{"compound": "Ruddlesden–Popper Ba3Sn2O7", "method": "HSE06 hybrid DFT", "calculated bandgap energy [eV]": 3.54}